- Rb2Se5 (C2/m): WC CBM effective mass 0.28 mₑ